β-KFeSiO4, start: r²SCAN
functional: G0W0@r2SCAN
r2SCAN+G0W0 band gap: 5.28 eV
smallest direct QP gap between same-spin bands from single-shot GW on r2SCAN: 5.28 eV
splitting between majority- and minority-spin conduction band minima in r²SCAN-based G0W0: 0.00 eV
VBM spin splitting from G0W0 with an r2SCAN starting point: 0.00 eV

SrRuO3 [Pnma], (001) surface
functional: r²SCAN
work function: 4.3 eV
expt.: SrRuO3 (perovskite, Pnma): work function = 5.2 eV

TlInSiF6 [Fmm2]
functional: r2SCAN+rVV10
total magnetic moment per atom: 0.0 Bohr magnetons per atom

B14Se5 [P21/m]
functional: HSE06
calculated bandgap energy: 3.0 eV

Na4MnO4 [Fmm2]
functional: r2SCAN+U
calculated direct gap E_g^dir: 1.20 eV

Sr2Ru2O7 [Ima2]
functional: r²SCAN
total magnetic moment per atom: 0.0 Bohr magnetons per atom

BaMn3Se4 [P3121]
functional: r²SCAN
density: 4.62 g/cm3
energy relative to competing phases: 22 meV atom⁻¹
cohesive energy E_c: 4.02 eV/atom

Mg2FeScMo2O8 [Pmma]
functional: r2SCAN+U
total magnetic moment per atom: 0.0 Bohr magnetons per atom

Ca2Ga(CN2)2N [R3m]
functional: r²SCAN
volume per atom: 13 A^3/atom

Sr2InAlO5 [Pnma]
functional: r²SCAN
ΔH_f: -2.8 eV/atom

Ti3Mn2N [R32]
functional: r²SCAN
volume per atom: 13 A^3/atom

Cr2W2N3 [P-3m1]
functional: r²SCAN
volume per atom: 10 A^3/atom

B2N2Se [P2]
functional: diffusion Monte Carlo on cohesion (with LDA's fixed nodes, against r2SCAN)
DMC correction to the cohesive energy: -0.01 eV/atom

Mn4OsIr2Ga [P4/mmm]
functional: r²SCAN
ΔH_f: -0.4 eV/atom

BiInNbTe5 [P1]
functional: r2SCAN+rVV10
remark: the magnetic order is undecided
total magnetic moment per atom: 0.1 Bohr magnetons per atom

SrLaNbO5 [P21/c], no spin
functional: r²SCAN
density: 5.39 g/cm3
cohesive energy E_c: 6.60 eV/atom